Formula	Symmetry	Functional	Result
monoclinic Se4SnTe	C2/m	sX-LDA	calculated smallest direct gap 0.778 eV; hole mass (harmonic mean over directions) 0.405 m_e
orthorhombic GeLi2SSe2	Imm2	TASK	calculated smallest direct gap 1.156 eV
tetragonal Mg2SeTe	I-42d	r2SCANh	calculated smallest direct gap 3.499 eV
cubic AlF6LiRb2	Fm-3m	GW (G0W0 from HSE06)	calculated smallest direct gap 12.26 eV